crystal	functional	remark	calculated insulator gap [eV]
amorphous Sc₀.₈Si₀.₂O₁.₆ on top of GaN	dielectric-dependent PBE0	a learned potential made the glass	6.486